Mg4CdS5 (I-4m2), Cd vacancy defect (Vac_Cd), at the allowed chemical potentials that minimize its formation energy by r2SCAN with HSE06 band edges -> E_f(q = +4, E_F = E_VBM) 1.05 eV, E_f(q = +3, E_F = E_VBM) 1.06 eV, E_f(q = +2, E_F = E_VBM) 1.12 eV, E_f(q = +1, E_F = E_VBM) 2.38 eV, E_f(q = 0, E_F = E_VBM) 3.11 eV, E_f(q = -1, E_F = E_VBM) 3.93 eV
BaY2O4 (Pnma), F replacing O (F_O), Wyckoff position 4c at (0.38, 0.25, 0.52) by r2SCAN with HSE06 band edges -> charge-state transition level (0/+) referenced to the VBM 4.81 eV, charge-state transition level (0/+) under the CBM 0.03 eV
NiV2Te2O10 (001) (P-1), terminated by O over O and V, from the bulk band edges by HSE06 -> ionization potential (IP) 7.04 eV
Fe5CoAl6 (011) (P2/m), terminated by half a plane of Fe over Al and Fe by r²SCAN -> workfunction 4.23 eV
4H-SiC, P–vacancy defect pair (P_Si–Vac_Si) by HSE06 (remark: P_Si–v_Si(+1) can rearrange into a lower defect; P_Si–v_Si can rearrange into a lower defect; shallow levels aren't counted) -> q_max (most positive stable charge) 1 e
SrAlO(BO3) (Pccn), (010) surface, terminated by O over Sr, O and B, from the bulk band edges by HSE06 -> ionization potential (IP) 6.91 eV
Sb2TeSe2 (R3m) by r2SCAN+rVV10 -> shortest Sb–Se distance 2.81 angstrom, shortest Sb–Te distance 2.96 angstrom
ThOSe (P4/nmm), interstitial Se by HSE06 (remark: further charges may be stable) -> charge-state transition level (0/2+) referenced to the VBM 0.35 eV, charge-state transition level (0/2+) under the CBM 1.26 eV